Calculated properties

| compound | space group | system | method | remark | result |
|---|---|---|---|---|---|
| β-Si3N4(0001) with 6.0 NH2 and 6.0 NH per nm² | - | reaction N-H* + B(OEt)3 → N-B(OEt)2* + EtOH (first ligand exchange), 1.50 nm² cell | HSE06-D3(BJ)//r2SCAN+rVV10 | - | energy of the slab's lowest unoccupied state relative to the vacuum level after reaction and removal of any gas-phase product -0.77 eV |
| C | Fd-3m | Mg on C's site next to O on C's site, in its lowest form at each charge | r2SCAN | - | lowest principal elastic dipole moment at charge -2 and EF = Ev (positive sign: defect expands the lattice) 17.7 eV; middle principal elastic dipole moment at charge -2, Fermi level at VBM (sign convention: positive expands the crystal) 29.0 eV; highest principal component of the elastic dipole tensor, P_max (charge state -2, Fermi level at the valence band maximum, positive for expansion of the host) 60.3 eV |
| As₂Se₃ (amorphous) | - | reaction Se-Se + H2O → Se-OH + H-Se of one molecule with one Se-Se bond, representative 2.31 Å Se–Se bond, attacked Se with 1 Se + 1 As neighbours, leaving Se with 1 Se + 1 As at 103° to the bond | PBE0-D3(BJ) on r2SCAN+rVV10 geometries | a learned potential made the glass | calculated band gap Eg at Γ of the pristine host (no molecule present) 2.53 eV; calculated Eg (supercell, Γ, pre-reaction complex) 2.51 eV; calculated HOMO–LUMO gap of the transition-state cell at Γ 2.47 eV; calculated Γ–Γ gap of the periodic cell in the product configuration 2.62 eV |
| beta-Ga2O3 | C2/m | C on O's site next to C on O's site, charge +1, spin 1/2, on the O site with 3 Ga at a mean 1.91 Å and the O site with 3 Ga at a mean 1.91 Å, about Ci symmetry, nucleus: O with 4 Ga at 1.87 to 2.05 Å, 2.8 Å from the atom with the most spin, mean of 2 alike | HSE06 | - | smallest-magnitude principal value of the ¹⁷O hyperfine tensor 5.47 MHz; ¹⁷O HFC principal value Aii (second largest in magnitude) 5.80 MHz; principal component of A(¹⁷O) with the largest absolute value -10.3 MHz; core correction A1c to the ¹⁷O Fermi-contact hyperfine coupling 4.17 MHz |
| otherwise clean Si(001)-2×1 with rebonded SB steps | - | reaction SiCl3* → SiCl2* + Cl* (decomposition of an adsorbed fragment; the group's Cl moves to a surface Si atom that is two bonds from its site, and its Si atom bonds to a surface Si atom that is bonded to its site) at two neighbouring rebonded atoms at a step's foot (Si-SiCl3 and Si-Cl), 4.73 nm² cell | RPBE//r2SCAN+rVV10 | r2SCAN+rVV10 missed its lab check on barriers; a bare dimer is flat rather than buckled in some state; its electronic state is in doubt; the steps were kept buckled, though a level form with spins is lower in some methods | reaction barrier 0.67 eV; activation energy of the reverse reaction 1.05 eV |
| interstitial N near the interface of SiO2 on Si3N4 | - | 3.1 Å into the amorphous Si3N4 from interface 1, bonded to 1 N + 2 Si at charge +1, bonded to 3 Si at charge -3 | r2SCAN | one site in one model; the same calculation in HSE06 missed its lab check | Et − Ev (-1/-3), a-Si₃N₄ 2.50 eV |
| aqueous conversion of [Rh(C2H7NO)(H2O)4]³⁺ (octahedral, singlet, ligand bound by 1 alcohol OH and 1 amine N, protonated at coordinated alcohol O) to [Rh(C2H7NO)(H2O)5]³⁺ (octahedral, singlet, ligand bound by 1 amine N, protonated at alcohol O) | - | balanced by liquid water; ligand, in any protonation state: ethanolamine | ωB97M-V/SMD//B3LYP-D4 with 12 explicit outer waters and a learned potential's vibrations | not checked against measurements; unsure by about 10 kJ/mol | standard Gibbs free energy change at 25 °C 24.0 kJ mol⁻¹ |
| reaction HCl + SnF₃(OSi(OH)₃) → Si(OH)₄ + SnF₃Cl in aqueous solution | - | 1 molar in pure water, molecules treated as undissociated, explicit solvent omitted | ωB97M-V/C-PCM//B3LYP-D4 | checked against only a few measurements | free energy of reaction ΔGr (T = 25 °C) -47.6 kJ mol⁻¹ |
| subsurface H interstitial at the Al-terminated NiAl(100) surface | - | 1.5 H/nm², most stable site at depth ≤ 2.15 Å | rev-vdW-DF2 | - | largest shift in a host atom's position 0.20 Å; host-lattice strain energy 0.19 eV |
| gas-phase adduct of NbCl₅ with PH₃ preceding protonolysis to Nb(PH₂)Cl₄ and HCl | - | S = 0 | ωB97X-D3(BJ) | - | distance between the H and Cl atoms that become bonded in the reaction 3.19 Å; hydrogen-chlorine bond order from Mayer analysis for the bond that the reaction forms 0.00 |
| initially bare (010) surface of α-MoO₃ after O → 2 Cl exchange at 1.5 O sites per nm² | - | reaction O(surface) + 2 HCl(g) → 2 Cl(surface) + H2O(g), 1.29 nm² surface cell | r2SCAN+rVV10 | not checked against measurements; a rebuilt layer, which a real surface needn't reach; the slab may be too thin | avg. reaction energy, zero to current coverage 0.28 eV; mean ΔE_rxn from 0.8 nm⁻² up to this coverage 0.02 eV |
| amorphous In-Zn oxide (In:Zn = 1:2) | - | O atom (bonded to 3 In and 1 Zn; 3.53 Å from the defect) at interstitial H (charge -1; as H on metal; nearest metals Zn at 1.6 Å, In at 2.2 Å, Zn at 2.4 Å, In at 3.1 Å and Zn at 3.1 Å) | LAK on r2SCAN geometries | such values missed their lab check; a learned potential made the glass; usually not the lowest form at this charge | NQCC C_Q for ¹⁷O -1.76 MHz |
| the gas-phase silylation Cu(dmap)2 + SiH2Cl2 → Cu(SiHCl2)(dmap) + Hdmap | - | Hdmap: 1-dimethylamino-2-propanol, dmap: 1-dimethylamino-2-propoxide | ωB97X-D3(BJ) | - | internuclear separation of the reacting Cu–O bond in the first reactant 1.88 Å; Mayer bond order of the first reactant's reacting copper–oxygen bond 1.17; Cu partial charge in the first reactant (Hirshfeld scheme) 0.57 e; H–Si bond length (reacting bond, second reactant) 1.47 Å; Mayer bond order of the reacting H-Si bond in the second reactant 0.94 |
| hydroxylated monoclinic HfO₂(1̄11) with 2.3×10¹⁴ cm⁻² terminal and 2.3×10¹⁴ cm⁻² bridging OH groups | - | reaction O-H* + O-Zr(OH)3* → (O)2Zr(OH)2* + H2O (condensation; following O-H* + ZrCl4 → O-ZrCl3* + HCl and then O-ZrCl3* + H2O → O-ZrCl2(OH)* + HCl and then O-ZrCl2(OH)* + H2O → O-ZrCl(OH)2* + HCl and then O-ZrCl(OH)2* + H2O → O-Zr(OH)3* + HCl; the grafted Zr is bonded to two O and one OH of the surface), 1.31 nm² surface cell | ωB97M-V//r2SCAN+rVV10 | not checked against measurements | reaction barrier 1.07 eV; Ea,rev (from adsorbed products) 0.16 eV; energetic span of the reaction path, desorption included (largest rise from any state to a later one) 2.20 eV |
| solid Mo(dmamp)2(NtBu)2 | - | hypothetical P1̄ molecular crystal with 2 formula units in the primitive cell, packing taken from the W analog | r2SCAN+rVV10//rev-vdW-DF2 | the same calculation in rev-vdW-DF2 missed its lab check on differences between like compounds | Δ_subH at 298 K 130.6 kJ mol⁻¹ |
| Y on Ta's site in amorphous TaC | - | mean over sites | PBEsol on r2SCAN geometries | not checked against measurements; a learned potential made the glass | E_sub with μ_Y and μ_Ta set to the bulk elements 0.06 eV |
| FE Hf₀.₅Zr₀.₅O₂(111) (Pca2_1) between (111)-oriented iridium plates with no voltage across them | - | 6 cation planes thick, ordered alloy, fcc Ir strained to fit the film, abrupt single-domain model, polarization counted from cubic fluorite, with 1/2 O removed and 1/2 N added for each outermost cation at its top interface, at the top electrode | PBEsol on r2SCAN+rVV10 geometries | the same calculation in r2SCAN+rVV10 missed its lab check; includes any change in the interface's bonding | ΔΦB for electrons (P away from electrode − P toward electrode) 0.22 eV |
| α-quartz GeO2 | P3121 | Mo migration by the interstitial mechanism, path: the lowest for long-range travel along one line, charge +2 | r2SCAN | a rival form or path lies close; the supercell may bias an open shell's anisotropy; not checked against measurements | lowest principal value of the elastic dipole difference, saddle point minus orientation-averaged ground state (positive = expansive) -6.1 eV; second-largest eigenvalue of the migration dipole tensor P_sad − ⟨Pgs⟩, ground state averaged over its orientations, positive sign for dilation -1.3 eV; largest eigenvalue of ΔPij = Pij(saddle) − ⟨Pij(ground state)⟩ averaged over orientations (positive for lattice expansion) 4.5 eV |
| free-standing (101) slab of tetragonal (P42/nmc) ZrO₂ with 6 cation layers | - | indexed on a 3.6 × 3.6 × 5.2 Å cell, with 2 H2O taken up on each face, doped with 2 Gd for Zr and 1 O vacancy per 45 Å² cell, dopants in the second cation layer | LDA on r2SCAN+rVV10 geometries | the same calculation in r2SCAN+rVV10 missed its lab check; includes a lasting rearrangement of the host | E_seg vs. mid-film position (negative = favourable) -0.313 eV per Gd |
| transition state of the gas-phase ligand exchange Mo(CH2CHCH2)Cp(CO)2 + AlI3 → MoCpI(CO)2 + Al(CH2CHCH2)I2 | - | S = 0 pathway, step 1 of 2 | ωB97X-D3(BJ) | - | magnitude of ν_imag 92 cm^-1; net Hirshfeld charge on the first reactant moiety 0.41 e |
| gallium(III) nitride | - | Fᵢ–Mg_Ga, charge -1, spin 1/2, about Cs symmetry, nucleus: Ga with 4 N at 1.95 to 1.96 Å, 2.7 Å from the atom with the most spin | r2SCAN on HSE06 geometries | - | ⁶⁹Ga quadrupole coupling constant 4.99 MHz; ∫(ρ↑ − ρ↓) dV over the atom's Voronoi cell -0.002 electrons |
| H diffusion along the Σ5 (001) twist grain boundary in bcc Mo | - | - | r2SCAN | this method missed its lab check | ΔE_sub of H relative to the most stable H state there 1.43 eV; relative stability of the H interstitial (energy above the lowest-energy H state there) 0.00 eV |
| the reaction MoOBr* → MoBr* + O* on Si-terminated Mo3Si(110) precovered with 8.9 O per nm² | - | 1.35 nm² cell | r2SCAN+rVV10//rev-vdW-DF2 | the same calculation in rev-vdW-DF2 missed its lab check on clean surfaces' barriers; the layer has a lower arrangement that the search missed; the layer rearranges into a higher form than its reference, and a lower one may exist | transition-state energy relative to that on the clean surface, both referenced to the gas phase -0.06 eV |
| amorphous Al₂O₃ on an amorphous SiO₂ substrate | - | Si atom (bonded to 3 O at 1.61 to 1.72 Å; 1.4 Å from the defect's centre; 6.5 Å into the amorphous SiO2 from the other interface) at an O vacancy (charge 0; 5.9 Å into the amorphous SiO2 from the interface) in a stack | PBEsol ΔSCF on HSE06 geometries | atoms' shifts narrowly missed their lab check; one small model of the interface; the frozen core made Si's shifts 12% too large in test molecules | Si 2p binding energy shift with respect to the same atom without the defect -0.85 eV; Si 2p initial-state shift referenced to the same atom without the defect -0.12 eV; final-state component of the Si 2p CLS vs. the same atom in the defect-free cell -0.73 eV |
| H adsorbed as a single atom on RhAl(110) with Al/Rh termination and 5.9 AlCl units per nm² preadsorbed | - | surface cell area 1.01 nm² | rev-vdW-DF2 | - | shortest adsorbate-to-substrate H–Rh bond distance 1.83 Å |
| aqueous cleavage of the Si-O bond of Si(C(CH3)3)(CH3)2-OSiH3 (a cluster model of a silylated oxide or low-k film) by water | - | pure water, 3 explicit water molecules added, direct reaction, no adduct formed | ωB97M-V/C-PCM//B3LYP-D4 | this method missed its lab check | Δ‡G at 25 °C (greatest increase from the reactants or any preceding local minimum) 172.8 kJ mol⁻¹; per-bond log10 TST rate (rate in s⁻¹) in water alone at T = 25 °C -17.5 |
| Al(CH3)F2 adsorbed on Al-terminated Ni2Al3(10-11) | - | - | detailed balance with unit sticking on RPBE//rev-vdW-DF2 | the same calculation in rev-vdW-DF2 missed its lab check on binding energies | log10(k_des/s⁻¹) at 200 °C -0.6; log10(k_des/s⁻¹) at 300 °C 2.5; log10(k_des/s⁻¹) at 400 °C 4.7 |
| freestanding hexagonal BN monolayer with one B atom replaced by Zn and one H atom adsorbed next to it | - | - | HSE06 | the conduction band edge is a weakly bound state; such values missed their lab check | (0/+) defect level below the bottom of the conduction band 6.14 eV; (−/0) defect level below the bottom of the conduction band 1.44 eV; (2−/−) defect level below the bottom of the conduction band -0.51 eV |
| Sn substituting for Au at the Σ7 (321)[1̄11] symmetric tilt grain boundary in fcc Au | - | one tin atom for every 0.32 nm² of grain boundary, elongated normal to it at 0 K with transverse dimensions constrained, 44-site bicrystal of least width 5.1 Å, boundaries separated by 12 Å, strain based on the clean bicrystal's length, positive values tensile | PBEsol | - | normal stress at 0% elongation -1.6 GPa; normal stress at 3% elongation 3.7 GPa; normal stress at 6% elongation 7.1 GPa; normal stress at 9% elongation 9.1 GPa; normal stress at 10.5% elongation 9.8 GPa |
| Ge(100)-(2×1), with one SH and one H on each dimer, and every SH on the same side of the row | - | etch step (*Ge)2(*GeH)Ge(SH) + H2O(g) + H2O(g) → (*Ge)2(*GeH)Ge(OH) + H2O(g) + H2S(g) (H2O replacing SH, with a second H2O as the proton's relay), at a site where one Ge atom starts bonded to S at 2.26, Ge at 2.45, Ge at 2.46, Ge at 2.50 Å, 1.28 nm² cell | transition-state theory on rev-vdW-DF2//r2SCAN+rVV10 | r2SCAN+rVV10 missed its lab check on barriers; the products lie above the transition state | base-10 logarithm of the forward rate constant in s⁻¹ at 25 °C, with the adsorbed state as the initial state -6.9; base-10 logarithm of the forward rate constant in s⁻¹ at 250 °C, with the adsorbed state as the initial state 1.0; base-10 logarithm of the forward rate constant in s⁻¹ at 600 °C, with the adsorbed state as the initial state 5.1 |
| amorphous gallium-zinc oxide (1:5 Ga:Zn) | - | Zn atom (bonded to 4 O; 2.48 Å from the defect) at interstitial H (charge +1; as a hydroxyl; nearest metals Ga at 2.4 Å, Zn at 2.4 Å, Zn at 2.5 Å, Ga at 2.6 Å and Zn at 2.7 Å) | r2SCAN | such values missed their lab check; a learned potential made the glass | ⁶⁷Zn NMR quadrupolar coupling parameter C_Q -20.2 MHz; quadrupolar asymmetry parameter ηQ 0.71 |
| amorphous indium-gallium oxide (1:5 In:Ga) | - | O atom (bonded to 1 In and 2 Ga; to 3 Ga without the defect; 2.06 Å from the defect) at an O vacancy holding one H (charge +1; as H on metal; the missing O was bonded to 1 In and 2 Ga; nearest metals Ga at 1.7 Å, In at 2.2 Å, Ga at 2.8 Å, Ga at 3.0 Å and Ga at 3.3 Å) | r2SCAN | such values missed their lab check; a learned potential made the glass; includes a lasting rearrangement of the glass | NQCC C_Q for ¹⁷O 5.60 MHz; quadrupolar asymmetry parameter ηQ 0.57 |